initially clean Si(100)-p(2×2) (asymmetric dimers) with 1.7 H/nm² added, recoil ejection of SiH from the surface, T = 0 K, supercell area 1.18 nm², one trajectory following a 9.505 eV outward normal recoil of the whole SiH species, with its Si atom 1.38 Å deeper than the topmost atom and 3 Si–Si bonds to the surface | r²SCAN molecular dynamics | kinetic energy of the SiH along the normal (at 74.69 fs): 1.19 eV | kinetic energy of the SiH along the normal (at 94.27 fs): 1.06 eV | kinetic energy of the SiH along the normal (at 114.07 fs): 1.02 eV | kinetic energy of the SiH along the normal (at 131.67 fs): 1.00 eV